harmonic transition-state theory on rev-vdW-DF2 run on the reaction Ru(CH2CHCHCH2)(PhEt)* → Ru(CH2CHCHCH2)* + PhEt* on Ru(10-15) precovered with 11.8 H per nm², 1.69 nm² cell, PhEt: ethylbenzene (remark: this method missed its lab check on clean surfaces' barriers; may be too fast, as any rise to the separated fragments isn't counted) finished: log10(sr) at 300 °C, with sr the reactive sticking coefficient without blocking by the layer = 0.0
harmonic transition-state theory on RPBE//rev-vdW-DF2 run on the reaction MoO2(acac)2* → MoO(acac)2* + O* on Mo(110) precovered with 1.1 acac per nm², 1.75 nm² cell, acac: acetylacetonate (remark: the saddle has no imaginary mode on a rigid slab; the search may have missed a lower arrangement of the layer; may be too fast, as any rise to the separated fragments isn't counted) finished: log10(sr) at 300 °C, with sr the reactive sticking coefficient without blocking by the layer = 0.0
harmonic transition-state theory on rev-vdW-DF2 run on reaction Rh(C2H4)2(acac)* → Rh(CH3C(O)CHC(CH2)O)(C2H4)2* + H* on Rh(211) precovered with 1.7 acac per nm², 1.78 nm² cell, acac: acetylacetonate (remark: this method missed its lab check on clean surfaces' barriers; any barrier to entering the layer is left out; may be too fast, as any rise to the separated fragments isn't counted) finished: log10(sr) at 300 °C, with sr the reactive sticking coefficient without blocking by the layer = -0.1
harmonic transition-state theory on RPBE//rev-vdW-DF2 run on dissociation of adsorbed IrF6 into adsorbed IrF5 and F on B-precovered Ir(111) (21.3 B atoms per nm²), 1.03 nm² cell (remark: the surface itself rearranges; the search may have missed a lower arrangement of the layer; may be too fast, as any rise to the separated fragments isn't counted) finished: log10 of the reaction probability per gas-surface collision at 300 °C = 0.0